Crystal  Symmetry  System  Functional  Remark  Result
fluorite CaF2  -  uniaxial strain ∥ [110]: -1%  r²SCAN  -  energy relative to the unstrained cell 0.438 meV/atom; uniaxial stress, positive in tension -1.045 GPa
GeSb2Se2Te2  No. 166  +2% equibiaxial strain in (10-10), other strain components zero  PET-OMat-S (machine-learned potential)  -  energy relative to the unstrained cell 7.492 meV/atom; mean in-plane stress, positive in tension 2.062 GPa
Lu2BiSbO6  No. 146  -1% isotropic strain within the (0001) plane  PBEsol  -  energy relative to the unstrained cell 1.610 meV/atom; mean in-plane stress, positive in tension -1.727 GPa
wurtzite ZnSe  P63mc  -4.5% biaxial strain in the (10-10) plane, other dimensions held  PBEsol+D3(BJ)  -  energy relative to the unstrained cell 48.97 meV/atom; mean in-plane stress, positive in tension -8.808 GPa
thortveitite-type Y2Si2O7  -  -2% isotropic strain within the (001) plane  MACE-MPA-0 (machine-learned potential)  -  energy relative to the unstrained cell 6.447 meV/atom; mean in-plane stress, positive in tension -3.893 GPa
NaBi2TaO6  No. 146  -1.5% isotropic strain within the (10-10) plane  PBEsol  -  energy relative to the unstrained cell 1.746 meV/atom; mean in-plane stress, positive in tension -1.338 GPa
Cs2LiInCl6  P-3m1  +1.5% uniaxial strain along [1-100]  PBEsol  -  energy relative to the unstrained cell 0.455 meV/atom; uniaxial stress, positive in tension 0.340 GPa
B3P2Sb  No. 156  +1% equibiaxial strain in (0001), other strain components zero  PET-OMat-S (machine-learned potential)  -  energy relative to the unstrained cell 2.835 meV/atom; mean in-plane stress, positive in tension 3.208 GPa
CuPb2As3  No. 9  +3% isotropic strain within the (010) plane  PBEsol  doubtful  energy relative to the unstrained cell 13.00 meV/atom
chalcopyrite AgInSe2  I-42d  -1.5% uniaxial strain along [110]  r2SCAN+D4  -  energy relative to the unstrained cell 0.764 meV/atom; uniaxial stress, positive in tension -0.581 GPa
Ag3TiF7  No. 160  uniaxial strain ∥ [11-20]: -2%  r2SCAN+rVV10  -  energy relative to the unstrained cell 0.933 meV/atom; uniaxial stress, positive in tension -1.191 GPa
Al3BN4  No. 215  -0.5% isotropic strain within the (110) plane  r²SCAN  -  energy relative to the unstrained cell 0.790 meV/atom; mean in-plane stress, positive in tension -2.763 GPa